{"formula": "cubic Y2O3", "case": "Ca–H defect pair (Ca_Y–H_i), charge -1, spin 1/2, on the Y site with 6 O at a mean 2.28 Å, about C1 symmetry, nucleus: Ca with 6 O at 2.36 to 2.38 Å, part of the defect, 4.15 Å from the atom with the most spin", "xc": "DD-PBE0 on HSE06 geometries", "remark": "this charge is never the stable one", "calcium-43 NQCC [MHz]": -3.76, "net spin within the atom's Voronoi cell [electrons]": 0.003}
{"formula": "pristine Ag(111) surface", "case": "reaction W(CO)6 → W(CO)5* + CO* (dissociative adsorption), 1.15 nm² simulation cell", "xc": "transition-state theory on rev-vdW-DF2//r2SCAN+rVV10", "remark": "r2SCAN+rVV10 missed its lab check on barriers", "log10 r (r in s⁻¹ per free site), from the gas phase at 1 Torr and 100 °C": -10.3, "log10 r (r in s⁻¹ per free site), from the gas phase at 1 Torr and 200 °C": -8.0, "log10 r (r in s⁻¹ per free site), from the gas phase at 1 Torr and 300 °C": -6.5, "log10 r (r in s⁻¹ per free site), from the gas phase at 1 Torr and 400 °C": -5.4, "log10(k/s⁻¹) from the adsorbed state at 100 °C": -1.5, "log10(k/s⁻¹) from the adsorbed state at 200 °C": 1.4}
{"formula": "antipolar orthorhombic Pbca ZrO2 with a magnesium cation fraction of 6.25% and a compensating oxygen-vacancy concentration of 3.12% of O sites", "case": "in-plane cell vectors of the polar phase's (001) plane scaled by +2% biaxial strain, own orientation of lowest energy, one special quasi-random Zr30Mg2O62 cell", "xc": "DFT-r2SCAN", "remark": "not checked against measurements", "shortest edge length of the pseudo-cubic unit cell [angstrom]": 4.974, "median of the three pseudocubic lattice parameters [angstrom]": 5.179, "longest pseudocubic lattice parameter [angstrom]": 5.362}
{"formula": "gaseous V(OMe)3", "case": "name: trimethoxovanadium", "xc": "binary-encounter-Bethe (BEB) theory on G0W0 levels//ωB97X-D3(BJ)", "remark": "not checked against measurements", "total ionisation cross section σ_ion for 50 eV electrons [Å²]": 17.4, "total ionisation cross section σ_ion for 70 eV electrons [Å²]": 18.8, "total ionisation cross section σ_ion for 100 eV electrons [Å²]": 18.8, "total ionisation cross section σ_ion for 200 eV electrons [Å²]": 15.6, "total ionisation cross section σ_ion for 500 eV electrons [Å²]": 9.52, "total ionisation cross section σ_ion for 1000 eV electrons [Å²]": 5.86}
{"formula": "amorphous In-Ga-Zn oxide (In:Ga:Zn = 1:4:1)", "case": "O atom (neighbours Ga at 1.84 Å (which has 4 O), Ga at 1.88 Å (4 O), In at 2.15 Å (6 O)), defect-free, quenched sample 8, 1 eV broadening, energy scale calibrated to ZnO's measured peak", "xc": "r2SCAN with half a core hole", "remark": "not checked against measurements; a learned potential made the glass", "peak absorption cross section at the oxygen K edge (1st peak out of 2) [Mb]": 0.98, "absolute height of the 2nd of 2 peaks in the oxygen K-edge absorption spectrum [Mb]": 1.13}
{"formula": "wurtzite AlN", "sg": "No. 186", "case": "Mg–Si defect pair (Mg_Al–Si_Al), charge 0, atom: N with 1 Si at 1.73 Å, 2 Al at 1.89 to 1.91 Å and 1 Mg at 2.07 Å, 1.7 Å from the defect", "xc": "PBEsol ΔSCF on r2SCAN geometries", "remark": "such values missed their lab check", "N 1s core-level binding energy shift from the defect-free crystal [eV]": 0.16}
{"formula": "H2O adsorbed on Ru(10-15) precovered with 1.2 dmbd per nm²", "case": "1.69 nm² cell, dmbd: 2,3-dimethylbutadiene", "xc": "RPBE//rev-vdW-DF2", "remark": "the same calculation in rev-vdW-DF2 missed its lab check on clean surfaces", "adsorption energy, with more negative values meaning stronger binding [eV]": -0.34}
{"formula": "amorphous GeSe2", "case": "reaction Se-Se + HBr → Se-Br + H-Se of one molecule with one Se-Se bond, at one 2.34 Å bond picked as typical, with the attacked Se bonded to 1 Se and 1 Ge, and the leaving Se to 1 Se and 1 Ge at an angle of 102° to the bond", "xc": "rev-vdW-DF2 on r2SCAN+rVV10 geometries", "remark": "barely checked against measurements; a learned potential made the glass; probably about 0.2 eV too low, to judge by coupled cluster on molecules; the highest of 2 saddles; the attacked bond doesn't fully break", "energy of the transition state with respect to the separated reactants (free molecule and glass) [eV]": 1.05, "activation energy relative to the molecule's lowest-energy state next to the bond [eV]": 1.54}
{"formula": "zinc-blende ZnS(110), with one H2S for each top Zn, a third of them split into SH and H", "case": "band of the S-H stretch of SH bonded to Zn (mixed with the free S-H stretch of hydrogen-bonded SH2 bonded to Zn; one mode per cell), 1.2 nm² cell", "xc": "r2SCAN+rVV10", "remark": "rough for a hydrogen-bonded group", "anharmonic vibrational frequency in the Morse approximation [cm-1]": 2538}
{"formula": "amorphous In-Ga-O with In:Ga = 2:1", "case": "In atom (bonded to 5 O; 3.22 Å from the defect) at an O vacancy (charge 0; the missing O was bonded to 3 In; nearest metals In at 1.7 Å, In at 2.0 Å, In at 2.2 Å, In at 3.2 Å and In at 3.3 Å)", "xc": "DFT-r2SCAN", "remark": "such values missed their lab check, which had only other elements; a learned potential made the glass", "¹¹⁵In quadrupolar coupling constant C_Q [MHz]": 403, "asymmetry ηQ of the quadrupole coupling tensor": 0.04}
{"formula": "[Rh(H2O)6]³⁺(aq) + C3H4N2(aq) ⇌ [Rh(C3H4N2)(H2O)5]³⁺(aq) + H2O", "case": "ligand, in any protonation state: imidazole", "xc": "DLPNO-CCSD(T)/CBS//B3LYP-D4 plus ωB97M-V/SMD solvation with no outer waters", "remark": "the same calculation in ωB97M-V/SMD missed its lab check; the method's mean absolute error on like measurements is 9.5 log units", "lg K for complex formation at 25 °C": 14.9}
{"formula": "interstitial Ti solute atom in hydrogen-containing amorphous silicon nitride (SiN:H, 20% H)", "case": "q = +2, EF = Eg/2 above the VBM, average of the lowest-energy sites of all cells", "xc": "DFT-r2SCAN", "remark": "not checked against measurements; the glass is a bond-switching model", "heat of solution relative to bulk Ti [eV]": 0.78, "formation energy with μ_Ti set to the energy of an isolated Ti atom [eV]": -3.86}
{"formula": "bare Ta(110) substrate", "case": "ordered monolayer of the carboxylic acid C13H26O2 (R-COOH → RCOO* + ½ H2, R = dodecyl), molecular coverage 5.21 nm⁻², 2 per periodic cell", "xc": "r2SCAN+rVV10 on rev-vdW-DF2 geometries", "remark": "this kind of calculation missed its lab check; such changes were mostly too negative; a carboxylate has bent over, and binds through its carbon too", "ΔΦ [eV]": -1.46}
{"formula": "initially bare Ir(100), after adsorbing 6.8 O per nm²", "case": "reaction H2O(g) → O(surface) + H2(g), 1.18 nm² cell", "xc": "r2SCAN+rVV10", "remark": "this method missed its lab check", "mean energy of reaction for building up this coverage from zero [eV]": 0.28}
{"formula": "Ca-alloyed RP Sr4Ti3O10 (2 Sr → Ca per 2 f.u.)", "case": "lowest arrangement found, stress-free, space group Pc, the ideal Ruddlesden-Popper cell's axes a ≤ b", "xc": "DFT (LDA)", "remark": "not checked against measurements; the Ruddlesden-Popper cell can't hold tilts that may lower it", "unit-cell dimension a [angstrom]": 3.851, "cell parameter along the b axis [angstrom]": 3.851, "c [angstrom]": 27.264, "formula unit volume Vfu [Å³]": 202.11, "average cation–anion–cation bond angle between linked octahedra [deg]": 169.3, "maximum angular distortion of the unit cell from 90° [deg]": 0.4}
{"formula": "zinc-blende GaP", "sg": "F-43m", "case": "Sn on P's site, in its lowest form at each charge", "xc": "DFT-HSE06", "remark": "the spin is unsure; not checked against measurements", "relaxation volume in charge state +1 with the Fermi level at the valence band maximum [Å³]": 16.9, "relaxation volume in charge state +1 with the Fermi level at the conduction band minimum [Å³]": 13.7, "strain derivative of the defect formation energy, dE_f/dε, for biaxial tension in the (001) plane, q = +1, EF at the VBM [meV/%]": -106, "minimum ∂E_form/∂ε over orientations, uniaxial tension along [110] with lateral relaxation, charge state +1, Fermi level at Ev [meV/%]": -75, "maximum strain derivative of the defect formation energy over orientations, uniaxial tension along [110], charge state +1, Fermi level at the VBM [meV/%]": -29}
{"formula": "In-Ga-Zn oxide (amorphous, 4:1:1 metal atomic ratio)", "case": "O atom (bonded to 3 In; 2.82 Å from the defect) at interstitial H (charge -1; as a hydroxyl; nearest metals In at 2.5 Å, In at 2.5 Å, Zn at 2.5 Å, In at 2.8 Å and In at 3.0 Å)", "xc": "DFT-r2SCAN", "remark": "not checked against measurements; a learned potential made the glass; metals trap two of the electrons, and in HSE06 such forms are almost never as stable as charge +1; includes a lasting rearrangement of the glass; without the cell's charged background, about 0.2 eV higher per unit of positive charge; with the core hole its sign may differ", "initial-state contribution to the O 1s binding energy shift from the average over O atoms in the defect-free film [eV]": -0.64, "initial-state ΔBE(O 1s) vs. the same atom without the defect [eV]": 0.17}
{"formula": "splitting of surface-bound SiH4 into surface-bound SiH3 and H on the Co/Si-terminated (100) face of CoSi already carrying 4.3 PF3 adsorbates per square nanometer", "case": "periodic surface cell of 1.17 square nanometres", "xc": "rev-vdW-DF2", "remark": "this method missed its lab check on clean surfaces' barriers", "forward activation barrier from the adsorbed reactant [eV]": 0.12, "reverse barrier height, Eb,rev, from products at infinite separation on the surface [eV]": 0.23, "saddle-point energy with respect to the gaseous reactant [eV]": -0.91}
{"formula": "initially bare TiN(100), with N replaced by O at 2.8 per nm²", "case": "recoil ejection of TiO2 from the surface, collective outward surface-normal recoil of 16.18 eV on TiO2 with its co-shared ligands, 3 Ti-N and 8 O-Ti substrate bonds, Ti 0.22 Å below the highest atom, 0.71 nm² cell, 0 K, one trajectory", "xc": "r2SCAN molecular dynamics", "F_restoring on TiO2 at t = 90.34 fs [eV/Å]": 1.54, "F_restoring on TiO2 at t = 116.22 fs [eV/Å]": 0.88, "F_restoring on TiO2 at t = 145.8 fs [eV/Å]": 0.36, "F_restoring on TiO2 at t = 181.32 fs [eV/Å]": 0.29}
{"formula": "hydroxylated α-cristobalite SiO2(101) (single silanols, 4.9 OH/nm²)", "case": "band of the bend of OH bonded to Si (mixed with the Si-O stretch of OH bonded to Si; motion of the slab's own bonds; 2 modes per cell) at the reacting site before the step O-H* + SiMe3(OMe) → O-SiMe2(OMe)* + CH4, slab model with a cell area of 1.6 nm²", "xc": "DFT-PBEsol", "remark": "not checked against measurements; rough, from few k-points", "infrared intensity per cell, sum of the two in-plane polarizations [km/mol]": 190}
{"formula": "orthorhombic HfSi2", "sg": "No. 63", "case": "freestanding NW (wire axis ∥ [001], D = 1.54 nm), 42-atom Hf14Si28 repeat unit, axial transport at 300 K", "xc": "RPBE on rescaled r2SCAN geometries", "remark": "not checked against measurements; partly reconstructed from the ideal cut", "Sharvin conductance [G₀]": 5.44, "area-normalized ballistic conductance [×10¹⁵ S/m²]": 0.221, "(G_bal/A)/(G_bal/A)_bulk": 0.516, "conductivity normalised by its bulk value at the same constant τ": 0.276}
{"formula": "In2O3:B (Ia-3, [B] = 9.5×10²⁰ cm⁻³, 3.12% of In sites)", "case": "periodic array of neutral dopants, site beside 6 O, at the undoped r2SCAN lattice, lowest competing form, moved to the site beside 6 O, site symmetry 3", "xc": "DFT-r2SCAN", "remark": "not checked against measurements", "energy relative to the favoured configuration with site symmetry 1 [eV]": 0.24, "mean radius R1 of the first coordination shell of B [angstrom]": 2.213, "shortest nearest-neighbour bond length at the boron atom [angstrom]": 1.410, "max. B NN distance [angstrom]": 3.017, "off-site displacement of the boron atom [angstrom]": 1.04}
{"formula": "the gas-phase abstraction Nb(CH3)3Cl2 + CH3 → Nb(CH2)(CH3)2Cl2 + CH4", "xc": "PW6B95-D3(BJ)//ωB97X-D3(BJ)", "remark": "the same calculation in ωB97M-V missed its lab check on transition metals' reaction enthalpies; a species has a lower, rearranged form", "ΔH_rxn at 298 K [kJ mol⁻¹]": -39.6}
{"formula": "gaseous CrCp(OH)", "case": "name: (cyclopentadienyl)(hydroxo)chromium", "xc": "G0W0@ωB97X-D3(BJ)//ωB97X-D3(BJ)", "remark": "not checked against measurements", "binding energy of occupied level 1, counted from the highest, with levels of like energy grouped [eV]": 7.1, "binding energy of occupied level 2, counted from the highest, with levels of like energy grouped [eV]": 8.2, "binding energy of occupied level 3, counted from the highest, with levels of like energy grouped [eV]": 9.2, "binding energy of occupied level 4, counted from the highest, with levels of like energy grouped [eV]": 9.3, "binding energy of occupied level 5, counted from the highest, with levels of like energy grouped [eV]": 9.4, "binding energy of occupied level 6, counted from the highest, with levels of like energy grouped [eV]": 10.1}